DFT results

- A15 Cr3Si: r2SCAN computed band gap 0.00 eV [measured: band gap = 0 eV (A15, metallic, no gap)]
- CrNbI6 in P-31m: r2SCAN (remark: the magnetic order is undecided) largest atomic moment 2.97 μB, magnetisation 0.00 T
- Ta6NbW3 in P21/m, (001) surface: r2SCAN surface energy 2.92 J/m2
- Cs3Hg4(201) surface in No. 12: r2SCAN+rVV10 surface energy 0.29 J/m2
- Ti7Nb8AgC16 in No. 2: r2SCAN formation energy -0.60 eV/atom
- La4CoIn in No. 216: r2SCAN+rVV10 (remark: the magnetic order is undecided) largest atomic moment 0.26 μB, magnetisation 0.00 T, size of the spin polarisation at Fermi level 8 %, lead of parallel spins over the best other order 1 meV per magnetic atom
- In4Sb2Se9 in P21/m, (100) surface: r2SCAN+rVV10 surface energy 0.37 J/m2
- Na4WO5 in No. 2: r2SCAN density 4.98 g/cm³, energy above competing phases -131 meV/atom, cohesive energy 4.82 eV/atom
- Li3SbS4 in No. 31: r2SCAN shear modulus 14 GPa, Young's modulus 36 GPa
- L12 NbZn3, face: (1 0 0), rich: Zn: r2SCAN+rVV10 surface energy of the lowest termination of (100) at the Zn-rich limit 1.43 J/m², work function of the lowest termination of (100) at the Zn-rich limit 4.17 eV
- YRuGa3 in Pm-3m: r2SCAN formation energy -0.63 eV/atom
- MgTa2N4 in No. 63, Si_i: a hydrogen-like model (on r2SCAN's band mass) (remark: a hydrogen-like estimate) defect's donor level, below the conduction-band bottom 0.00 eV, defect's deepest level, from the nearer band edge 0.02 eV